DFT results

| Crystal | Symmetry | Case | Functional | Remark | Result |
|---|---|---|---|---|---|
| K3BiTe3 | P213 | (110) surface | r²SCAN+rVV10 | - | surface energy 0.30 J/m2 |
| PaTcTe₆SO₁₆(SO₄)₃ | P1, triclinic | - | r²SCAN+rVV10 | - | density 4.94 g/cm³; energy above competing phases 62 meV/atom; cohesive energy 4.48 eV/atom |
| barium strontium carbide (Ba₃SrC₆) | Cm, monoclinic | - | r²SCAN+rVV10 | - | formation energy -0.17 eV/atom |
| Sc3IrV4O16 | P2 | - | r²SCAN+U | - | density 5.28 g/cm³; energy above competing phases 63 meV/atom |
| Na2MgSn | P63/mmc | - | r²SCAN | - | shear modulus 21 GPa; Young's modulus 50 GPa |
| Mg₄CrRhV₆O₁₆ | R-3m, rhombohedral | - | r²SCAN | - | volume 10.6 Å³/atom |
| intermetallic Rb₂Ba₃Au₁₈ | R-3m, rhombohedral | - | r²SCAN+rVV10 | - | formation energy -0.39 eV/atom |
| potassium zirconium nitride (K₈Zr₁₈N₂₇) | P-3m1, trigonal | - | r²SCAN | - | bulk modulus 129 GPa |
| dysprosium protactinium oxide (DyPaO₄) | P4/mmm, tetragonal | (1 0 1) facet | r²SCAN | 4f levels left out | ionization energy 6.49 eV |
| HgGaS₂Cl | I-4, tetragonal | (0 0 1) facet | band alignment in G0W0 (on r²SCAN's bands) | - | ionisation energy by G0W0 at the most stable face 9.04 eV; electron affinity by G0W0 6.21 eV |
| ZrAl3-type MnPd₃ | - | - | r²SCAN | - | bulk modulus 162 GPa |
| HgCd₂TeSe₂ | Cmc2₁, orthorhombic | - | r²SCAN+rVV10 | - | density 6.46 g/cm³; energy above competing phases 35 meV/atom; cohesive energy 2.39 eV/atom |
| sodium hafnium tin boride (Na₂Hf₅Sn₂B₈) | P-3m1, trigonal | - | r²SCAN | - | calculated band gap 0.00 eV |
| samarium cobalt germanide (SmCoGe₂) | Immm, orthorhombic | (0 0 1) facet | r²SCAN | - | adsorption energy of whole CH4 in r2SCAN -0.21 eV |
| CaHgO2 | R-3m | - | r²SCAN | - | density 6.57 g/cm³; energy above competing phases -111 meV/atom; cohesive energy 3.97 eV/atom |
| nickel orthovanadate (Ni₃V₂O₈) | Pmna, orthorhombic | - | r²SCAN+U | - | shear modulus 69 GPa; Young's modulus 179 GPa |
| palladium sulfide (Pd₃S₈) | R-3, rhombohedral | - | r²SCAN+rVV10 | - | shear modulus 24 GPa; Young's modulus 64 GPa |
| ReN₂H | P6₃mc, hexagonal | (0001) facet | r²SCAN+rVV10 | - | surface energy 0.75 J/m2 |
| RbKCuVSe₄ | P2/c, monoclinic | - | r²SCAN+rVV10 | - | density 4.28 g/cm³; energy above competing phases 40 meV/atom; cohesive energy 3.72 eV/atom |
| Mn2FeSn3 | Cmmm | - | r²SCAN | - | mean energy of a set of vacancies 1.50 eV |
| rubidium mercury hydride (Rb₂HgH₄) | Fddd, orthorhombic | - | r²SCANh | - | formation energy -0.14 eV/atom |
| intermetallic Sc₂InGa₂ | P4/mbm, tetragonal | (2 1 0) facet | r²SCAN | - | surface energy 1.28 J/m2 |
| HgZn3S4 | Pmn21 | - | r²SCAN+rVV10 | - | bulk modulus 76 GPa |
| Ac3Si6N11 | P4bm | - | r²SCAN | - | density 6.37 g/cm³; energy above competing phases -7 meV/atom; cohesive energy 6.05 eV/atom |